At the scalar-relativistic LDA level, an isolated pair of neutral B and Sn atoms (lowest electronic state found, relative to the separate atoms) (remark: not checked against measurements) shows a pair interaction energy at an interatomic distance of 0.4 Å of 988.4 eV, a pair interaction energy at an interatomic distance of 0.45 Å of 731.8 eV, a pair interaction energy at an interatomic distance of 0.5 Å of 551.9 eV, a pair interaction energy at an interatomic distance of 0.6 Å of 316.5 eV, a pair interaction energy at an interatomic distance of 0.7 Å of 185.0 eV and a pair interaction energy at an interatomic distance of 0.8 Å of 111.8 eV.

According to scalar-relativistic r²SCAN, a free pair of neutral antimony and osmium atoms (lowest state found, E(AB) − E(A) − E(B)) (remark: not checked against measurements) has a pair interaction energy at an interatomic distance of 0.9 Å of 479.4 eV and a pair interaction energy at an interatomic distance of 1 Å of 304.0 eV.

At the scalar-relativistic Hartree-Fock level, an isolated pair of neutral H and Nb atoms (lowest electronic state found, relative to the separate atoms) (remark: not checked against measurements) shows a pair interaction energy at an interatomic distance of 0.6 Å of 65.26 eV, a pair interaction energy at an interatomic distance of 0.7 Å of 38.80 eV, a pair interaction energy at an interatomic distance of 0.8 Å of 23.68 eV, a pair interaction energy at an interatomic distance of 0.9 Å of 14.62 eV, a pair interaction energy at an interatomic distance of 1 Å of 8.908 eV and a pair interaction energy at an interatomic distance of 1.1 Å of 5.150 eV.

According to scalar-relativistic ωB97M-V, an isolated pair of neutral Mn and Pb atoms (lowest electronic state found, relative to the separate atoms) (remark: not checked against measurements) has a pair interaction energy at an interatomic distance of 0.35 Å of 7427.2 eV, a pair interaction energy at an interatomic distance of 0.4 Å of 5067.8 eV, a pair interaction energy at an interatomic distance of 0.45 Å of 3584.4 eV, a pair interaction energy at an interatomic distance of 0.5 Å of 2602.3 eV, a pair interaction energy at an interatomic distance of 0.6 Å of 1413.3 eV and a pair interaction energy at an interatomic distance of 0.7 Å of 794.6 eV.

According to scalar-relativistic MP2, a free pair of neutral chromium and iron atoms (lowest state found, E(AB) − E(A) − E(B)) (remark: not checked against measurements) has a pair interaction energy at an interatomic distance of 0.6 Å of 535.4 eV, a pair interaction energy at an interatomic distance of 0.7 Å of 283.1 eV, a pair interaction energy at an interatomic distance of 0.8 Å of 157.1 eV, a pair interaction energy at an interatomic distance of 0.9 Å of 87.98 eV, a pair interaction energy at an interatomic distance of 1.8 Å of 1.575 eV and a pair interaction energy at an interatomic distance of 2 Å of 0.308 eV.

According to scalar-relativistic CCSD(T), a free pair of neutral oxygen and hafnium atoms (lowest state found, E(AB) − E(A) − E(B)) (remark: not checked against measurements) has a pair interaction energy at an interatomic distance of 0.5 Å of 842.0 eV, a pair interaction energy at an interatomic distance of 0.6 Å of 458.6 eV and a pair interaction energy at an interatomic distance of 0.7 Å of 253.3 eV.

According to scalar-relativistic r²SCAN, a free pair of neutral thallium and lead atoms (lowest state found, E(AB) − E(A) − E(B)) (remark: not checked against measurements; lacks spin-orbit coupling, which matters here) has a pair interaction energy at an interatomic distance of 1.2 Å of 179.6 eV, a pair interaction energy at an interatomic distance of 1.3 Å of 117.4 eV, a pair interaction energy at an interatomic distance of 1.4 Å of 76.37 eV, a pair interaction energy at an interatomic distance of 1.5 Å of 49.73 eV, a pair interaction energy at an interatomic distance of 1.6 Å of 32.32 eV and a pair interaction energy at an interatomic distance of 1.8 Å of 13.29 eV.

At the scalar-relativistic Hartree-Fock level, a free pair of neutral fluorine and nickel atoms (lowest state found, E(AB) − E(A) − E(B)) (remark: not checked against measurements) shows a pair interaction energy at an interatomic distance of 0.4 Å of 968.5 eV, a pair interaction energy at an interatomic distance of 0.45 Å of 671.7 eV, a pair interaction energy at an interatomic distance of 0.5 Å of 476.3 eV, a pair interaction energy at an interatomic distance of 0.6 Å of 256.7 eV, a pair interaction energy at an interatomic distance of 0.7 Å of 149.4 eV and a pair interaction energy at an interatomic distance of 0.8 Å of 90.92 eV.

According to scalar-relativistic CCSD(T), a free pair of neutral helium and yttrium atoms (lowest state found, E(AB) − E(A) − E(B)) (remark: not checked against measurements) has a pair interaction energy at an interatomic distance of 0.3 Å of 706.1 eV, a pair interaction energy at an interatomic distance of 0.35 Å of 511.4 eV, a pair interaction energy at an interatomic distance of 0.4 Å of 378.0 eV, a pair interaction energy at an interatomic distance of 0.45 Å of 282.2 eV, a pair interaction energy at an interatomic distance of 0.5 Å of 212.6 eV and a pair interaction energy at an interatomic distance of 0.6 Å of 125.2 eV.

At the scalar-relativistic LDA level, an isolated pair of neutral Y and Pd atoms (lowest electronic state found, relative to the separate atoms) (remark: not checked against measurements) shows a pair interaction energy at an interatomic distance of 1.3 Å of 41.79 eV, a pair interaction energy at an interatomic distance of 1.4 Å of 24.25 eV, a pair interaction energy at an interatomic distance of 1.5 Å of 13.08 eV, a pair interaction energy at an interatomic distance of 1.6 Å of 6.012 eV, a pair interaction energy at an interatomic distance of 1.8 Å of -1.164 eV and a pair interaction energy at an interatomic distance of 2 Å of -3.782 eV.

At the scalar-relativistic PBE0 level, a free pair of neutral sulfur and chromium atoms (lowest state found, E(AB) − E(A) − E(B)) (remark: not checked against measurements) shows a pair interaction energy at an interatomic distance of 0.5 Å of 802.8 eV, a pair interaction energy at an interatomic distance of 0.6 Å of 473.1 eV, a pair interaction energy at an interatomic distance of 0.7 Å of 290.0 eV, a pair interaction energy at an interatomic distance of 0.8 Å of 173.7 eV, a pair interaction energy at an interatomic distance of 0.9 Å of 103.9 eV and a pair interaction energy at an interatomic distance of 1 Å of 64.00 eV.

At the scalar-relativistic Hartree-Fock level, a free pair of neutral arsenic and technetium atoms (lowest state found, E(AB) − E(A) − E(B)) (remark: not checked against measurements) shows a pair interaction energy at an interatomic distance of 0.7 Å of 659.3 eV, a pair interaction energy at an interatomic distance of 0.8 Å of 405.0 eV, a pair interaction energy at an interatomic distance of 0.9 Å of 258.5 eV, a pair interaction energy at an interatomic distance of 1 Å of 167.5 eV, a pair interaction energy at an interatomic distance of 1.1 Å of 109.5 eV and a pair interaction energy at an interatomic distance of 1.2 Å of 71.66 eV.

At the scalar-relativistic ωB97M-V level, a free pair of neutral carbon and vanadium atoms (lowest state found, E(AB) − E(A) − E(B)) (remark: not checked against measurements) shows a pair interaction energy at an interatomic distance of 0.8 Å of 55.89 eV, a pair interaction energy at an interatomic distance of 0.9 Å of 29.84 eV, a pair interaction energy at an interatomic distance of 1 Å of 14.72 eV, a pair interaction energy at an interatomic distance of 1.1 Å of 6.167 eV, a pair interaction energy at an interatomic distance of 1.2 Å of 1.251 eV and a pair interaction energy at an interatomic distance of 1.3 Å of -1.516 eV.

According to scalar-relativistic LDA, an isolated pair of neutral O and V atoms (lowest electronic state found, relative to the separate atoms) (remark: not checked against measurements) has a pair interaction energy at an interatomic distance of 0.125 Å of 9180.1 eV, a pair interaction energy at an interatomic distance of 0.15 Å of 6703.3 eV, a pair interaction energy at an interatomic distance of 0.2 Å of 3859.9 eV, a pair interaction energy at an interatomic distance of 0.25 Å of 2391.7 eV, a pair interaction energy at an interatomic distance of 0.3 Å of 1578.3 eV and a pair interaction energy at an interatomic distance of 0.35 Å of 1099.2 eV.

According to scalar-relativistic r²SCAN, a free pair of neutral rubidium and mercury atoms (lowest state found, E(AB) − E(A) − E(B)) (remark: not checked against measurements) has a pair interaction energy at an interatomic distance of 0.35 Å of 10074.7 eV, a pair interaction energy at an interatomic distance of 0.4 Å of 6955.3 eV, a pair interaction energy at an interatomic distance of 0.45 Å of 4896.8 eV, a pair interaction energy at an interatomic distance of 0.5 Å of 3482.6 eV, a pair interaction energy at an interatomic distance of 0.6 Å of 1882.2 eV and a pair interaction energy at an interatomic distance of 0.7 Å of 1101.6 eV.

According to scalar-relativistic r²SCAN, an isolated pair of neutral Se and Te atoms (lowest electronic state found, relative to the separate atoms) (remark: not checked against measurements) has a pair interaction energy at an interatomic distance of 1.3 Å of 59.14 eV, a pair interaction energy at an interatomic distance of 1.4 Å of 38.73 eV, a pair interaction energy at an interatomic distance of 1.5 Å of 24.58 eV, a pair interaction energy at an interatomic distance of 1.6 Å of 14.78 eV, a pair interaction energy at an interatomic distance of 1.8 Å of 3.506 eV and a pair interaction energy at an interatomic distance of 2 Å of -1.407 eV.